DFT results

carbon (C) (space group Fd-3m, no. 227), Cl substitutional, net charge: -1, number of unpaired electrons: 2; DFT-r2SCAN; Cl self-force constant along the softest principal axis: 21.6 eV/Å²; on-site force constant of Cl along the intermediate principal axis: 25.8 eV/Å²; on-site IFC of Cl (stiffest axis): 26.3 eV/Å²
(0001) face of ruthenium with 25% of its hcp hollows filled by oxygen in a 2×2 superstructure, surface O atom (bonded to C of the adsorbate; 1.9 Å above the adsorbate-free surface's top heavy atom) beside reacted CF (split into CO (with O from the slab, on Ru) and F (on Ru)), adsorbed at a surface density of 0.99 × 10¹⁴ per cm²; r²SCAN ΔSCF on r²SCAN+rVV10 geometries (remark: its lab check passed, but had no case like this; other products may be lower); BE(O 1s) relative to the Fermi edge with single-line experimental calibration: 531.78 eV
gaseous RuI(CO)4, name: tetracarbonyliodoruthenium; B2GP-PLYP-D3(BJ)//ωB97X-D3(BJ) (remark: not checked against measurements; probably a little low, as the bonds to iodine come out too short); electron affinity at the fixed neutral geometry: 2.56 eV; anion VDE: 3.55 eV
otherwise H-covered Si0.75Ge0.25(001)-2×1, strained to the lattice of Si (−1.0%), reaction B2H6(g) → BH3* + BH3(g) (dissociative adsorption) at the two atoms of one dimer (bare Ge and bare Ge), 2.36 nm² cell; r²SCAN+rVV10 (remark: this method missed its lab check on barriers; one random arrangement of the alloy; the products lie above the transition state; the saddle covers only part of the step); activation barrier relative to the adsorbed state: 0.40 eV; apparent activation energy (TS relative to the separated reactants): 0.10 eV; max(E$_j$ − E$_i$) over all states i and later states j of the reaction path, including the desorbed state: 0.81 eV
ferroelectric LiNbO3 (space group R3c), Y on Nb's site; r²SCAN with HSE06 band edges; highest stable charge q: 4 e; lowest thermodynamically stable charge state: -2 e
a shorted capacitor of wurtzite Al0.67Sc0.33N (0001) between Pt(111) electrodes, 8 cation planes thick, ordered alloy with zigzag chains of the rarer cation, fcc Pt strained to fit the film, abrupt single-domain model, with 2/3 N added for each outermost cation at its top interface; TASK on r²SCAN+rVV10 geometries (remark: not checked against measurements; an electrode reconstructed); up-minus-down polarization difference in n-type SBH, averaged over both electrodes: -0.23 eV
gaseous WO2Me, name: methyldioxotungsten; ωB97X-D3(BJ); central atom–ligand distance d(W–O): 1.699 Å; W–C distance: 2.106 Å; C-W-O bond angle (min.): 112 °; θ$_{max}$(C–W–O): 113 °; oxygen–tungsten–oxygen angle: 112 °
a shorted capacitor of tetragonal (P4mm) PbTiO3 (001) between Co-ended CoAl(001) electrodes, 17 cation planes thick, ending in PbO, CsCl-type CoAl strained to fit the film, abrupt single-domain model; r²SCAN+rVV10 (remark: not checked against measurements); out-of-plane strain ε$_{33}$ at the film's midplane (reference: bulk at the same in-plane lattice): -1.0 %; average out-of-plane polar off-centering of cations relative to anions in the bulk: 0.41 Å